We ran r²SCAN+rVV10 on initially bare ZrN(100), after replacing 7.2 N per nm² by 3 F each (0.84 nm² cell) (remark: a rebuilt layer, which a real surface needn't reach; from a provisional projection) and found that its average ICOHP of the intact Zr–N back bonds before surface modification (lifted surface Zr bonded to 5 added F) is -3.57 eV and its average ICOHP of the intact Zr–N back bonds after modification for a lifted surface Zr atom bonded to 5 added F is -4.49 eV.